Compound	Space group	System	Functional	Calculated band gap [eV]
triclinic Sn3Ga2Mg2	P-1	on the lattice of In2Ga2Sn3	DFT-HSE06	0.00
tetragonal NiFe2W	P4/mmm	-1.6% biaxial strain in the (001) plane	PBEsol+SOC	0.00